Calculated properties

When the recoil ejection of Cl from the surface of amorphous HfO2 with 6.7 OH per nm², then modified (added HCl: 0.8 per nm²) (kick along the outward normal to the Cl atom, which has 1 Cl-Hf bond to the surface and lies 1.27 Å below the highest atom, 1.19 nm² cell at 0 K) is calculated with r2SCAN molecular dynamics (remark: not checked against measurements; it probably comes clear as an ion, and the cost of making it neutral is counted; a learned potential made the glass; from the kinematics of one elastic head-on hit from behind, so not a sputtering threshold), the minimum He ion energy to give the threshold recoil is 18.0 eV, the minimum Ne ion energy to give the threshold recoil is 7.11 eV, the minimum Ar ion energy to give the threshold recoil is 6.60 eV, the minimum Kr ion energy to give the threshold recoil is 7.87 eV, the minimum Xe ion energy to give the threshold recoil is 9.82 eV and the minimum electron energy to give the threshold recoil is 97.0 keV. We ran HSE06 on a nearest-neighbor Hf_Al–Zr_Al pair in sapphire (aluminum oxide) (charge -1, spin 1/2, about C1 symmetry, nucleus: Al with 6 O at 1.74 to 2.06 Å, 3.33 Å from the atom with the most spin, mean of 2 alike) (remark: the isotropic part lacks core polarization) and found that its isotropic ²⁷Al hyperfine coupling a is 18.8 MHz and its axial ²⁷Al hyperfine coupling b (A∥ = a + 2b) is 1.09 MHz. When Ni_i at the C-terminated core of the 90° Shockley partial of a basal-plane dislocation in hexagonal SiC (silicon carbide) (No. 186) (4H polytype, Burgers vector 1/3⟨1-100⟩, line along ⟨11-20⟩, glide plane (0001), core structure: glide set, with the single-period reconstruction, one defect per 12.3 Å of line) is calculated with HSE06 on r2SCAN geometries (remark: the same calculation in r2SCAN missed its lab check in Si; the clean core has a lower form, which was corrected for), the binding energy to the dislocation (positive if they attract, charge 0) is 2.00 eV. When a nearest-neighbor Be_In–Si_In pair in InP (indium phosphide) (charge 0, Cs symmetry, local vibrational mode: the 5th highest of 12 found about its light atoms) is calculated with r2SCAN (remark: further local modes may be missing; the cell may be too small), the harmonic wavenumber is 397 cm-1 and the harmonic wavenumber (³⁰Si in place of ²⁸Si at the defect's Si) is 389 cm-1. When the reaction SiCl4(g) + H* → SiCl3* + HCl(g) (exchange with a surface group; the two bonds swap partners) at a surface Si atom on Si(001) surface with a 2×1 surface unit cell and H termination (2.36 nm² cell) is calculated with transition-state theory on r2SCAN+rVV10 (remark: not checked against measurements; another reaction may be faster), the log10 of the rate of crossing the barrier in s⁻¹ (from the gas at 1 Torr, per free site, 400 °C) is -10.8, the log10 of the rate of crossing the barrier in s⁻¹ (from the gas at 1 Torr, per free site, 600 °C) is -7.7, the log10 of the rate of crossing the barrier in s⁻¹ (from the gas at 1 Torr, per free site, 800 °C) is -5.7, the log10 of the rate of crossing the barrier in s⁻¹ (from the gas at 1 Torr, per free site, 1000 °C) is -4.3, the log10 of the rate constant of crossing the barrier in s⁻¹ (from the adsorbed state, 400 °C) is -1.8 and the log10 of the rate constant of crossing the barrier in s⁻¹ (from the adsorbed state, 600 °C) is 1.6. When the surface reaction AlH2Br_ads → AlH2_ads + Br_ads on single-crystal W(110) is calculated with r2SCAN+rVV10//rev-vdW-DF2 (remark: the same calculation in rev-vdW-DF2 missed its lab check), the activation barrier from the adsorbed reactant is 0.50 eV and the energy of the transition state relative to the gas-phase reactant is -3.39 eV. When an O atom (bonded to 2 Ga and 1 Zn; 3.10 Å from the defect) (the lower in coupling of 2 such) at an O vacancy (charge 0; the missing O was bonded to 1 Ga and 3 Zn; nearest metals Zn at 1.4 Å, Zn at 1.8 Å, Zn at 2.1 Å, Ga at 2.2 Å and Ga at 3.5 Å) in amorphous gallium zinc oxide with an atomic Ga:Zn ratio of 1:1 is calculated with HSE06 on r2SCAN geometries (remark: such values missed their lab check; a learned potential made the glass; the sign means little, as η is near 1), the quadrupole coupling C_Q of ¹⁷O is 5.45 MHz. When a Ga atom (neighbours O at 1.81, 1.82 and 1.83 Å; H at 1.65 Å; nearest metal Zn at 2.89 Å; 1.65 Å from the defect) at an O vacancy holding two H (charge 0; as two H on metals; the missing O was bonded to 1 Ga and 3 Zn; nearest metals Ga at 1.8 Å, Zn at 2.0 Å, Zn at 2.7 Å, Zn at 2.8 Å and Zn at 3.1 Å) in amorphous gallium zinc oxide with an atomic Ga:Zn ratio of 1:5 is calculated with LAK on r2SCAN geometries (remark: such values missed their lab check; a learned potential made the glass), the quadrupole coupling C_Q of ⁷¹Ga is -8.2 MHz and the field-gradient asymmetry η is 0.77. We ran RPBE on rescaled r2SCAN geometries on a self-supporting film (orientation (11-20), thickness 0.65 nm) of hexagonal MoP (molybdenum phosphide) (No. 187) (4 atomic layers, with 5.6 F atoms/nm² adsorbed in an ordered layer on the top face, 300 K, current along [1-100]) (remark: not checked against measurements; very sensitive to the Fermi level) and found that its ballistic conductance per width is 1.34 G₀/nm, its ballistic conductance per cross-sectional area is 0.160 ×10¹⁵ S/m², its ratio to the bulk's ballistic conductance per area is 0.268, its ratio to the bulk's conductivity (at the same constant relaxation time) is 0.0621 and its ratio to the clean film's ballistic conductance (along the same crystal direction) is 0.442. When an ordered monolayer of the carboxylic acid C12H24O3 (R-COOH → RCOO* + ½ H2, R = 11-hydroxyundecyl) on bare Ir(111) (5.24 molecules per nm², 1 per cell) is calculated with optB88-vdW on rev-vdW-DF2 geometries (remark: not checked against measurements; a thicker slab probably binds a little more strongly), the reaction energy per molecule (from the uncoated surface and the gas, negative if favourable) is -2.08 eV. When an ordered monolayer of the carboxylic acid C19H38O2 (R-COOH → RCOO* + H*, R = octadecyl, H* on a surface anion) on bare hexagonal La2O3(0001) is calculated with r2SCAN+rVV10 on rev-vdW-DF2 geometries (remark: this kind of calculation missed its lab check; at one density or more, includes a rearrangement of the surface), the packing density with the lowest energy per molecule (out of 2.99, 3.74 and 4.99) is 3.74 molecules/nm². We ran PBEsol on HSE06 geometries on Au_Sn in rutile tin dioxide (No. 136) (charge -1, spin 1, about D2h symmetry, nucleus: O with 3 Sn at 2.04 to 2.08 Å, 4.7 Å from the atom with the most spin, mean of 2 alike) (remark: the ground state is unsure) and found that its isotropic ¹⁷O hyperfine coupling a is -13.3 MHz, its axial ¹⁷O hyperfine coupling b (A∥ = a + 2b) is -1.27 MHz, its quadrupole coupling eQVzz/h of ¹⁷O is 6.43 MHz and its net spin on the atom (in its Voronoi cell) is 0.018 electrons. When Si3Ge (P-4m2) with Bi on 1.04% of the Si sites (3.8×10²⁰ cm⁻³) (ordered alloy, periodic array of neutral dopants, site beside 2 Si and 2 Ge, at the undoped r2SCAN lattice, site symmetry mm2, no spin-orbit coupling) is calculated with r2SCAN (remark: not checked against measurements; another form is close in energy, and other methods may prefer it; the sampled k-points may miss some valleys), the Fermi level above the conduction band edge (undoped host with as many electrons in jellium) is 0.298 eV. We ran r2SCAN on a Ga atom (bonded to 5 O; to 4 O without the defect; 2.94 Å from the defect) at an O vacancy (charge +2; the missing O was bonded to 3 Ga; nearest metals Ga at 2.4 Å, Ga at 2.8 Å, Ga at 2.9 Å, Ga at 3.2 Å and Ga at 3.3 Å) in amorphous InGaZnO_x (In/Ga/Zn molar ratio 1/4/1) (remark: not checked against measurements; a learned potential made the glass; includes a lasting rearrangement of the glass; without the cell's charged background, about 0.2 eV higher per unit of positive charge; with the core hole its sign may differ) and found that its initial-state Ga 1s binding-energy shift (relative to its element's mean in the defect-free film) is 0.14 eV and its initial-state Ga 1s binding-energy shift (relative to the same atom without the defect) is 0.08 eV. When an O atom (bonded to 1 Ga and 2 Zn; to 2 Ga and 2 Zn without the defect; 3.22 Å from the defect) at an O vacancy holding one H (charge -1; as H on metal; the missing O was bonded to 1 Ga and 2 Zn; nearest metals Zn at 1.3 Å, Zn at 2.0 Å, Ga at 2.7 Å, Ga at 3.2 Å and Ga at 3.4 Å) in amorphous gallium zinc oxide with an atomic Ga:Zn ratio of 1:2 is calculated with LAK on r2SCAN geometries (remark: such values missed their lab check; a learned potential made the glass; metals trap two of the electrons, and in HSE06 such forms are almost never as stable as charge +1; the sign means little, as η is near 1), the quadrupole coupling C_Q of ¹⁷O is -2.87 MHz. We ran HSE06-D3(BJ)//r2SCAN+rVV10 on the etch step (*N)2(*NH)Si(NH2) + HF(g) + H2O(g) → (*N)2SiF(NH2)···*NH2 + H2O(g) (HF adding across the Si-N back bond (to *NH), with H2O as the proton's relay) on β-Si3N4(0001) with 6.0 NH2 and 6.0 NH per nm² (1.50 nm² cell) (remark: r2SCAN+rVV10 missed its lab check on barriers; a lower path may exist) and found that its activation barrier (from the adsorbed state) is 1.36 eV, its transition-state energy (relative to the separated reactants) is -0.01 eV and its reverse barrier (from an intermediate) is 0.65 eV. When a proton bound to O at the head-to-tail 90° domain wall on (011) in polar orthorhombic (Pca21) Hf0.5Zr0.5O2 (a twin that exchanges b and c, by the operation (a,c,b), cations ordered in planes that alternate along a, charge +1, defect at (0.25, 0.75, 0.75) of the non-polar parent's cell, 3-fold O site, one defect per 75 Å² of wall, wall moving with oxygen staying in its cation tetrahedron) is calculated with PBEsol on r2SCAN+rVV10 geometries (remark: not checked against measurements), the barrier for the same area of wall without the defect is 0.068 eV. We ran G0W0@ωB97X-D3(BJ)//ωB97X-D3(BJ) on gaseous ScF3 (name: scandium trifluoride) (remark: not checked against measurements) and found that its binding energy of occupied level 1 (counted from the highest, with levels of like energy grouped) is 14.5 eV, its binding energy of occupied level 2 (counted from the highest, with levels of like energy grouped) is 14.9 eV, its binding energy of occupied level 3 (counted from the highest, with levels of like energy grouped) is 15.4 eV, its binding energy of occupied level 4 (counted from the highest, with levels of like energy grouped) is 35.0 eV and its binding energy of occupied level 5 (counted from the highest, with levels of like energy grouped) is 35.8 eV. We ran HSE06 on r2SCAN+rVV10 geometries on a bilayer of BiTeI (I-Bi-Te from the bottom) on BiTeI (Te-Bi-I from the bottom) in AbC AcB stacking (sites lettered from the bottom, anions in capitals) (remark: not checked against measurements) and found that its mean electrostatic potential at the upper layer's atoms minus the lower's is 3.9 mV. When a nearest-neighbor Mg_Ga–Si_Ga pair in beta-gallium(III) oxide (No. 12) (charge +1, spin 1/2, on the Ga site with 4 O at a mean 1.84 Å and the Ga site with 6 O at a mean 2.00 Å, about C1 symmetry, nucleus: Ga with 6 O at 1.94 to 2.09 Å, 2.09 Å from the atom with the most spin) is calculated with PBEsol on HSE06 geometries, the quadrupole coupling eQVzz/h of ⁶⁹Ga is 14.0 MHz and the net spin on the atom (in its Voronoi cell) is -0.005 electrons. We ran r2SCAN ΔSCF on HSE06 geometries on an added Cl atom (bonded to 1 Si at 2.00 Å; 4.9 Å into the amorphous SiO2 from the interface) at a Si dangling bond (backed by three O) with added Cl (charge 0; 4.6 Å into the amorphous SiO2 from the interface) in a stack of SiO2 on Si0.75Ge0.25(110) biaxially strained to the Si lattice constant (remark: atoms' shifts narrowly missed their lab check; one small model of the interface) and found that its core-level Cl 2p3/2 binding energy (from the valence band maximum of Si0.75Ge0.25, calibrated to one measured line) is 199.71 eV. When Bi_Sc in cubic scandia (No. 206) (on the 8a site with 6 O neighbours at a mean 2.12 Å) is calculated with DD-RSH-CAM (remark: a further charge may be stable), the highest stable charge is 2 e and the lowest stable charge is -2 e. When an O atom (in C10H14InO4; bonded to C and In; one of 4 alike) of the adsorbed product of the step O-H* + In(acac)3 → O-In(acac)2* + Hacac on hydroxylated w-ZnO(0001) with a bridging OH coverage of 5.6 nm⁻² (coverage 0.92 per nm²) is calculated with PBEsol ΔSCF on r2SCAN+rVV10 geometries (remark: not checked against measurements; the slab has an unscreened polarization field; the product may have lower forms), the core-level O 1s binding-energy shift (relative to O bonded to C and In in gaseous In(acac)3) is -1.62 eV. When a nearest-neighbor B_N–O_N pair in h-boron nitride (No. 194) (at the measured lattice, charge 0, spin 1/2, about C1 symmetry) is calculated with PBEsol on HSE06 geometries, the net spin on all the B atoms is 0.81 electrons, the net spin on all the N atoms is 0.18 electrons and the net spin on all the O atoms is 0.01 electrons. When a sulfur adatom on rhenium (0001) is calculated with r2SCAN+rVV10, the distance to the nearest Re atom (at its lowest site) is 2.37 Å, the height above the clean surface's outermost atom (at its lowest site) is 1.73 Å, the Bader charge (at its lowest site) is -0.71 e, the magnitude of its Hirshfeld spin moment (at its lowest site) is 0.00 μB and the energy in the hcp hollow less that in the fcc hollow is -0.163 eV. When Mo on Ti's site in rutile TiO2 (P42/mnm) (net spin 0 μB at charge +2 and 1 μB at charge +1) is calculated with r2SCAN (remark: depends on the cell's size; such energies were too low in their lab check), the vertical photoionization energy (electron release from charge +1) is 1.44 eV. When Ca migration by the vacancy mechanism in RuAl (Pm-3m) (on Ru's site, paired with a vacancy of Ru) is calculated with r2SCAN (remark: not checked against measurements), the solute-vacancy binding energy (positive if they attract) is 0.43 eV. When the reaction Mo(N(CH3)2)4* → Mo(CH3NCH2)(N(CH3)2)3* + H* on Mo(321) precovered with 10.8 H per nm² (1.67 nm² cell) is calculated with RPBE//rev-vdW-DF2 (remark: the barrier may be too low, as DFT didn't follow the whole path), the energy of the transition state relative to the gas-phase reactant is 1.15 eV and the energy of the transition state less that on the clean surface, both relative to the gas is 1.53 eV. We ran optB88-vdW//rev-vdW-DF2 on the reaction SiH2Cl2* → SiHCl2* + H* on Si-terminated IrSi(011) (axes b < a < c) precovered with 4.4 PF3 per nm² (1.57 nm² cell) (remark: not checked against measurements) and found that its reaction energy (each species adsorbed separately) is 0.05 eV. When a nearest-neighbor F_N–Zn_Ga pair in GaN (gallium nitride) (charge 0, spin 1/2, about C1 symmetry, nucleus: Ga with 3 N at 1.95 to 1.96 Å, with the most spin) is calculated with HSE06 (remark: this charge is never the stable one; the isotropic part lacks core polarization), the isotropic ⁶⁹Ga hyperfine coupling a is 2175 MHz and the axial ⁶⁹Ga hyperfine coupling b (A∥ = a + 2b) is 87.5 MHz. We ran LAK with a full core hole on r2SCAN geometries on an O atom (of a hydroxyl; neighbours In at 2.16 Å (which has 6 O), In at 2.30 Å (5 O), In at 2.37 Å (6 O); H at 0.979 Å; 0.98 Å from the defect) at interstitial H (charge +1; as a hydroxyl; nearest metals In at 2.5 Å, In at 2.5 Å, In at 2.6 Å, In at 3.1 Å and Ga at 3.3 Å) in amorphous InGaZnO_x (In/Ga/Zn molar ratio 3/2/1) (1 eV broadening, energy scale calibrated to ZnO's measured peak) (remark: not checked against measurements; a learned potential made the glass) and found that its peak cross-section of the O K-edge absorption (1st of 2 peaks) is 1.24 Mb and its peak cross-section of the O K-edge absorption (2nd of 2 peaks) is 0.78 Mb. We ran B3LYP-D4/C-PCM on the intermediate in the aqueous cleavage of the Si-O bond of Si(OH)2F-OSi(OH)3 (a cluster model of SiO2) by water (no further explicit waters, etchant at 1 mol/L, associative path; at this point: adduct) and found that its Si-O distance (bond to the leaving group) is 1.645 Å.